formula; case; theory; remark; shortest bond from adsorbate Ti to surface Ni [Å]
TiCl4 adsorbed on bare Ni(111); coverage 1.20 per nm², intact; vdW-DF2; at best metastable, as a reacted form is lower in r2SCAN+rVV10; 2.21